Computed values

Q: What does PBE0-D3(BJ)//ωB97X-D3(BJ) give for the entrance complex for the SiH3N(CH2)(CH3) + HCl abstraction channel of the gas-phase Cl + SiH3N(CH3)2 reaction (spin multiplicity 2) (remark: not checked against measurements)?
A: The ΔH_298 with respect to the isolated reactants is -96.4 kJ mol⁻¹.

Q: What does r²SCAN-D4//ωB97X-D3(BJ) give for an intermediate of the gas-phase ligand exchange Hf(N(CH3)2)4 + BH3 → HfH(N(CH3)2)3 + BH2N(CH3)2 (singlet, both breaking and forming bonds present) (remark: not checked against measurements)?
A: The ΔH_298 with respect to the isolated reactants is -215.6 kJ mol⁻¹.

Task: estimate the ωB97M-V//ωB97X-D3(BJ) result for the product complex of the vapor-phase ligand redistribution VOCl3 + AlH3 → VH(O)Cl2 + AlH2Cl (spin singlet) (remark: not checked against measurements).
Answer: ΔH_298 with respect to the isolated reactants -173.6 kJ mol⁻¹

Q: What does PBE0-D3(BJ)//ωB97X-D3(BJ) give for a gas-phase ligand-exchange intermediate (reactants YCl3 + AlH3, products YHCl2 + AlH2Cl) (singlet, both breaking and forming bonds present) (remark: not checked against measurements)?
A: The ΔH_298 with respect to the isolated reactants is -152.1 kJ mol⁻¹.

Task: estimate the PW6B95-D3(BJ)//ωB97X-D3(BJ) result for the reactant complex of the gas-phase ligand exchange ScCp2Cl + AlH3 → ScHCp2 + AlH2Cl (spin singlet) (remark: not checked against measurements).
Answer: ΔH_298 with respect to the isolated reactants -84.2 kJ mol⁻¹

Q: What does r²SCAN-D4//ωB97X-D3(BJ) give for the reactant complex of the gas-phase abstraction WH2Cp2 + NH2 → WHCp2 + NH3 (spin multiplicity 2) (remark: not checked against measurements; strong spin-orbit coupling is left out)?
A: The ΔH_298 with respect to the isolated reactants is -13.7 kJ mol⁻¹.

Q: What does r²SCAN-D4//ωB97X-D3(BJ) give for the product complex of the vapor-phase ligand redistribution VCl4 + Al(CH3)3 → V(CH3)Cl3 + Al(CH3)2Cl (spin multiplicity 2) (remark: not checked against measurements)?
A: The ΔH_298 with respect to the isolated reactants is -102.3 kJ mol⁻¹.

Q: What does PBE0-D3(BJ)//ωB97X-D3(BJ) give for an intermediate of the gas-phase ligand exchange RhCl(CO)2 + SiH(CH3)3 → RhH(CO)2 + SiCl(CH3)3 (singlet, whose only reacting bonds are the old Rh-Cl and the new Rh-H) (remark: not checked against measurements)?
A: The ΔH_298 with respect to the isolated reactants is -93.4 kJ mol⁻¹.

Task: estimate the PBE0-D3(BJ)//ωB97X-D3(BJ) result for the pre-reactive complex in the gas-phase insertion reaction of AlH(CH3)2 with SiH2 to give AlH(SiH2CH3)(CH3) (spin singlet) (remark: not checked against measurements).
Answer: ΔH_298 with respect to the isolated reactants -199.9 kJ mol⁻¹

Task: estimate the PW6B95-D3(BJ)//ωB97X-D3(BJ) result for the reactant complex (RC) for the ligand-exchange reaction PtF6 + AlH3 → PtHF5 + AlH2F in the gas phase (spin multiplicity 3) (remark: not checked against measurements; strong spin-orbit coupling is left out).
Answer: ΔH_298 with respect to the isolated reactants -336.6 kJ mol⁻¹

Task: estimate the PW6B95-D3(BJ)//ωB97X-D3(BJ) result for an intermediate of the gas-phase ligand exchange YCl3 + Al(CH3)3 → Y(CH3)Cl2 + Al(CH3)2Cl (singlet, with both the old and the new bonds) (remark: not checked against measurements).
Answer: ΔH_298 with respect to the isolated reactants -140.1 kJ mol⁻¹

Task: estimate the PW6B95-D3(BJ)//ωB97X-D3(BJ) result for the reactant complex (RC) for the ligand-exchange reaction TaI5 + Al(C2H5)3 → Ta(C2H5)I4 + Al(C2H5)2I in the gas phase (spin singlet) (remark: not checked against measurements).
Answer: ΔH_298 with respect to the isolated reactants -55.0 kJ mol⁻¹

Q: What does ωB97M-V//ωB97X-D3(BJ) give for a gas-phase ligand-exchange intermediate (reactants Al(CH3)2Cl + AlI3, products Al(CH3)2I + AlClI2) (singlet, both breaking and forming bonds present) (remark: not checked against measurements)?
A: The ΔH_298 with respect to the isolated reactants is -118.9 kJ mol⁻¹.

Task: estimate the PW6B95-D3(BJ)//ωB97X-D3(BJ) result for the prereaction complex for gas-phase formation of Sn(NH2NH)Cl3 and HCl from SnCl4 and N2H4 by protonolysis (spin singlet) (remark: not checked against measurements).
Answer: ΔH_298 with respect to the isolated reactants -70.4 kJ mol⁻¹

Q: What does PBE0-D3(BJ)//ωB97X-D3(BJ) give for the product complex of the gas-phase reaction CoCp(CO)2 + C6H5OH → Co(OC6H5)(CO)2 + CpH (singlet; second reactant: a molecular model of a phenolic hydroxyl; surface modeled: an oxidised carbon mask, or a resist) (remark: not checked against measurements)?
A: The ΔH_298 with respect to the isolated reactants is 112.7 kJ mol⁻¹.

Task: estimate the PBE0-D3(BJ)//ωB97X-D3(BJ) result for the product complex of the gas-phase reaction HfCpCl3 + Si(OSiH3)3 → HfCpCl2 + SiCl(OSiH3)3 (doublet; second reactant: a molecular model of an E′ centre, which is a threefold Si with an unpaired electron; surface modeled: silica) (remark: not checked against measurements; strong spin-orbit coupling is left out).
Answer: ΔH_298 with respect to the isolated reactants -52.9 kJ mol⁻¹

Q: What does PW6B95-D3(BJ)//ωB97X-D3(BJ) give for the reactant complex (RC) for the ligand-exchange reaction PtF6 + BH3 → PtHF5 + BH2F in the gas phase (spin multiplicity 3) (remark: not checked against measurements; strong spin-orbit coupling is left out)?
A: The ΔH_298 with respect to the isolated reactants is -217.8 kJ mol⁻¹.

Q: What does r²SCAN-D4//ωB97X-D3(BJ) give for the reactant complex (RC) for the ligand-exchange reaction MoF6 + AlI3 → MoF5I + AlFI2 in the gas phase (spin singlet) (remark: not checked against measurements)?
A: The ΔH_298 with respect to the isolated reactants is -43.4 kJ mol⁻¹.

Task: estimate the PBE0-D3(BJ)//ωB97X-D3(BJ) result for the reactant-side complex in the gas-phase protolytic ligand exchange MoF6 + HN(CH3)2 → Mo(N(CH3)2)F5 + HF (spin singlet) (remark: not checked against measurements).
Answer: ΔH_298 with respect to the isolated reactants -69.7 kJ mol⁻¹

Task: estimate the r²SCAN-D4//ωB97X-D3(BJ) result for the pre-reactive complex in the gas-phase insertion reaction of In(CH3)3 with SiH2 to give In(SiH2CH3)(CH3)2 (spin singlet) (remark: not checked against measurements).
Answer: ΔH_298 with respect to the isolated reactants -45.5 kJ mol⁻¹

Task: estimate the PW6B95-D3(BJ)//ωB97X-D3(BJ) result for the gas-phase MoOF4 + SiCl3 abstraction product complex before separation into MoOF3 and SiCl3F (spin multiplicity 2) (remark: not checked against measurements).
Answer: ΔH_298 with respect to the isolated reactants -251.9 kJ mol⁻¹

Q: What does ωB97M-V//ωB97X-D3(BJ) give for an intermediate in the oxidative addition reaction RuCl2(CO)2 + H2 → RuH2Cl2(CO)2 in the gas phase (singlet, both breaking and forming bonds present) (remark: not checked against measurements)?
A: The ΔH_298 with respect to the isolated reactants is -34.1 kJ mol⁻¹.

Task: estimate the PW6B95-D3(BJ)//ωB97X-D3(BJ) result for the product complex of the vapor-phase ligand redistribution Zn(CH3)2 + AlH3 → ZnH(CH3) + AlH2(CH3) (spin singlet) (remark: not checked against measurements).
Answer: ΔH_298 with respect to the isolated reactants -117.9 kJ mol⁻¹

Q: What does ωB97M-V//ωB97X-D3(BJ) give for a gas-phase ligand-exchange intermediate (reactants WF6 + Al(CH3)2Cl, products WClF5 + Al(CH3)2F) (singlet, both breaking and forming bonds present) (remark: not checked against measurements)?
A: The ΔH_298 with respect to the isolated reactants is -21.5 kJ mol⁻¹.